Simulation summary

TaNbC2 (P-6m2), (11-20) surface, 9.2 Å film by PBE => surface formation energy 2.43 J/m2
fluorite-type Al2Cu (Fm-3m), (110) surface, 16.4 Å film by PBEsol (remark: doubtful: it includes the strain energy of another functional's geometry) => surface formation energy 1.43 J/m2
TiTaSi4 (P21/m), (010) surface, 5.3 Å film by LDA => surface formation energy 1.83 J/m2
cubic cesium hexachlorostannate(111) (No. 225), 17.3-Å-thick slab by LDA => surface formation energy 0.12 J/m2
Lu2S3 (R-3c), (0001) surface, 6.0 Å film by PBEsol => surface formation energy 1.02 J/m2
tetragonal chromium disilicide(110) (No. 139), 8.7-Å-thick slab by SevenNet-0 (machine-learned potential) => surface formation energy 1.60 J/m2
tetragonal LaSiY(100) (No. 139), 8.9-Å-thick slab by PBEsol => surface formation energy 1.00 J/m2
hexagonal BiPd(11-20) (No. 194), 4.3-Å-thick slab by PET-MAD-S 1.6 (machine-learned potential) => surface formation energy 0.64 J/m2